First-principles data

GGA-PBEsol predicts that AgAuO$_{12}$Ti$_4$Y$_2$ (space group Pm) has an average distance d$_{avg}$ from Au to the 3 nearest atoms of 2.231 angstrom and an average distance d$_{avg}$ from Ag to the 3 nearest atoms of 2.264 angstrom.